When a (001) film of FeF2 (about 10 Å thick) is calculated with DFT (LDA) (remark: not the ground state), the CBM depth below vacuum is 5.10 eV.
We ran PBEsol+SOC on MgBeZn2O4 (I-42m) and found that its computed largest E_g near the Fermi energy is 2.129 eV and its computed energy of the lowest unoccupied state relative to the highest occupied state is 2.129 eV.
We ran r2SCAN+SOC on the (11-20) ordered ScTe0.5Se0.5 surface (P-6m2) (3.9 Å thick) and found that its average DOS within approximately ±0.2 eV of the Fermi level is 0.808 states/eV per atom.
When Sc15BiTe4Se4 (P1) is calculated with DFT-PBEsol, the lattice parameter a is 8.229 Å, the b is 8.336 Å and the unit-cell parameter c is 8.666 Å.
We ran r2SCAN+D3(BJ)-ATM on SrTcO3 (C2/m) and found that its volume is 14.9 Å³ per atom.
We ran DFT-PBEsol on Mg2Cd4Hg2AsTe7 (P1) (close pair) and found that its pair interaction energy E_int (negative values indicate attraction) is -0.022 eV.
We ran PET-OMat-S (machine-learned potential) on V_Cu^0 (site 3 of 4) in Cu6InSi (Pmm2) (32-site supercell, all Δμ = 0 relative to the elemental phases) and found that its formation enthalpy is 0.57 eV.
When V_N^0 (next to 1 Ta and 5 Zr) in Zr3TaN2 (Cmcm) (24-atom simulation cell) is calculated with HISS, the average DOS within approximately ±0.4 eV of the Fermi level is 0.368 states/eV per atom.
We ran DFT-PBEsol on the (100) surface of FeIr2Ni (I-4m2) (3.6 Å film) and found that its average DOS within approximately ±0.2 eV of the Fermi level is 1.254 states/eV per atom, its spin polarization around the Fermi energy is -16.32 % and its maximum site-projected spin moment is 2.969 Bohr magnetons.
We ran DFT-PBEsol on Au4SnGeSb2 (Imma) and found that its bulk modulus B is 94 GPa.
We ran MS0 on a sheet of GeTe (P3m1) (3 layers) (remark: doubtful) and found that its ionisation energy is 4.83 eV.
When Sc_i^0 in MgY3Sc3Se8 (R-3m) (30-site supercell, all Δμ = 0 relative to the elemental phases) is calculated with DFT (LDA) (remark: doubtful: it includes the strain energy of another functional's geometry), the formation enthalpy is -0.73 eV.
We ran DFT-HSE06 on the (101) Hf3Mn2Fe surface (P4/mmm) (11.8 Å thick) and found that its magnetization M is 0.53 μB per atom.
When V_O^0 in Ba2MgSeO6 (Fm-3m) (40-atom simulation cell) is calculated with DFT-r2SCAN, the maximum change in position of a host atom is 0.264 Å.
We ran WC on Sb_S in K2WO3S (P-1) (1 out of 4) and found that its computed largest E_g near the Fermi energy is 1.708 eV and its computed energy of the lowest unoccupied state relative to the highest occupied state is 0.382 eV.
We ran r2SCAN+D3(BJ) on Zr_Al in chalcopyrite CuAlS2 (1 out of 10) and found that its net spin magnetization integrated over the cell is 1 Bohr magnetons and its maximum site-projected spin moment is 0.542 Bohr magnetons.